We ran RPBE//rev-vdW-DF2 on the decomposition of surface-bound CH3OH to surface-bound CH3O and H on Ru(0001) with 9.8 coadsorbed CO per nm² (periodic surface cell of 1.02 square nanometres) (remark: not checked against measurements) and found that its reaction energy E_rxn, non-interacting separate adsorbates is -0.18 eV.

When the W_Sn defect in cassiterite (SnO2) (charge +1, spin 1/2, about D2h symmetry, nucleus: W with 6 O at 1.95 to 1.99 Å, part of the defect and with the most spin) is calculated with DD-PBE0 on HSE06 geometries (remark: transition-metal guests' couplings missed their lab check; sensitive to the k-mesh; the orbital term is left out, and may be large; the isotropic part lacks core polarization), the anisotropic ¹⁸³W hyperfine coupling constant b (A∥ = a + 2b) is -33.7 MHz.

When a V_N–F pair near the Al2O3/GaN(0001) heterointerface (Ga-face GaN(0001)/Al2O3, interface no. 1, 1.5 Å on the GaN side) is calculated with TASK (remark: one site in one model; a metastable level in HSE06; its depth differs with its charge; the same calculation in HSE06 missed its lab check), the Fermi level position above the GaN VBM where the stable charge state changes between +1 and 0 is 1.38 eV.

When the band of the symmetric W-F stretch of F bonded to W (one mode per cell) at the reacting site after the step O-SiMe3* + WF6 → O-WF5* + SiMe3F (earlier: SiMe3(NMe2) binds at O-H and loses NMe2 as HNMe2) on α-cristobalite SiO2(101) with 4.9 single silanols per nm² (1.6 nm² cell) is calculated with DFT (PBEsol) (remark: not checked against measurements; the product may have lower forms; less sure, as it couples to atoms that were held; rough, from few k-points), the absolute IR intensity A per cell (E ∥ surface, both directions summed) is 42 km/mol.

We ran r²SCAN on HSE06 geometries on the Mg_Si–Mg_Si pair in 4H-SiC (#186) (4H polytype, charge 0, spin 2, on the hexagonal site of Si and the quasi-cubic site of Si, about C1 symmetry, nucleus: C with 3 Si at 1.82 to 1.84 Å and 1 Mg at 2.08 Å, 3.21 Å from the atom with the most spin) (remark: a state with opposed spins is lower; the ground state is unsure; in a test radical the isotropic part was over 25% off the all-electron value) and found that its isotropic ¹³C hyperfine coupling constant is 8.96 MHz and its anisotropic ¹³C HFC A_aniso (A∥ = A_iso + 2A_aniso) is 4.54 MHz.

When Pt randomly substituted for Cu in tetragonal Al2Cu (#140) (2.9 defects per 100 lattice sites, i.e. 9% of the Cu sublattice) is calculated with DFT (PBEsol), the rms displacement u_rms of atoms from their lattice sites is 0.04 Å and the ε₁,max over all cells, relative to the perfect crystal at equal volume, ±2 points is 0.7 %.

When wurtzite ZnO:Sc with 8.33% cation-site substitution and 4.17% of cation sites vacant for charge compensation (fully relaxed, one Zn42Sc4O48 SQS, lowest unconstrained polarization switching pathway found for 48 f.u.) is calculated with HSE06 on r²SCAN+rVV10 geometries (remark: not checked against measurements), the activation barrier for ferroelectric switching is 34.6 meV per formula unit.

We ran BEEF-vdW on rev-vdW-DF2 geometries on an ordered monolayer of the phosphonic acid C8H19O3P (R-PO(OH)2 → RPO3* + H2, R = octyl) on bare Ir(111) (3.93 molecules per nm², 1 per cell) (remark: not checked against measurements; a thicker slab probably binds a little more strongly) and found that its monolayer formation energy per molecule from the uncoated substrate and the vapor (negative values favorable) is -0.88 eV.